Calculated properties

crystal & space group & theory & result \\
\hline
BaMg$_{2}$Sb$_{2}$ & P-3m1 & DFT-HSE06 & computed band gap 1.37 eV \\
TlTe2 & P-3m1 & r2SCAN+rVV10, from the optical spectrum & free-carrier plasma frequency ω$_{p}$ 7.35 eV \\